DFT results

A neutral missing palladium atom (site 2 of 7) in orthorhombic Pd₁₃In₃ (Amm2) (supercell of 32 atoms, under palladium-rich conditions) was studied in HSE06 (remark: doubtful: it includes the strain energy of another functional's geometry), where its formation energy E_f equals 1.33 eV.

The (101̄0) face of hexagonal Sc₈Te (P6̄2m) (14.5-Å-thick slab) was studied in r2SCAN, where its density of states within about 0.2 eV of the Fermi energy equals 1.224 states/eV per atom.

Within HSEsol, a neutral Ti vacancy (next to 6 Al and 6 Ti) in Ti2Al (P-62m) (36-atom cell) is found to have a density of states within about 0.4 eV of the Fermi energy of 0.550 states/eV per atom.

Within PBEsol, monoclinic La₂Ag₂O₅ (C2/m) is found to have a computed VBM–CBM gap of 0.00 eV.

Niobium-site scandium in trigonal Hf₂NbC₃ (P3̄m1) (1 of 4 replaced) was studied in HSE06, where its ΔE_sub equals -0.24 eV.

Within PBEsol, nickel-site copper in tetragonal NiIn₂Te₄ (I4̄) (1 of 5 replaced) (remark: doubtful: the cells may be in different spin or electronic states, so their differences needn't come from the stated change) is found to have a ΔE_sub of -0.20 eV.

A neutral missing aluminum atom in tetragonal ordered Ga₀.₅Al₀.₅N (P4/nmm) (32-atom supercell, elemental reference states) was studied in SCAN+rVV10, where its formation energy E_f equals 7.75 eV.

Within MACE-MPA-0 (machine-learned potential), oxygen-site phosphorus in tetragonal ScOF (P4₁2₁2) (1 of 16 replaced) is found to have a ΔE_sub of 7.09 eV.

orthorhombic ordered Zr₀.₆Ti₀.₄N (Immm) was studied in LDA, where its density of states within about 0.2 eV of the Fermi energy equals 0.364 states/eV per atom.

The (101) face of tetragonal Sc₃AuIn₂ (P4/mmm) (12.7-Å-thick slab) was studied in vdW-DF3-opt1, where its electron work function equals 3.85 eV.

triclinic RbSnCl₂I (P1̄) was studied in HLE16 (remark: doubtful), where its hole effective mass (harmonic mean over directions) equals 0.581 mₑ.

The (101) face of tetragonal Ti₅Ga₃ (I4/mcm) (6.6-Å-thick slab) was studied in PBEsol, where its surface energy γ equals 2.03 J/m2.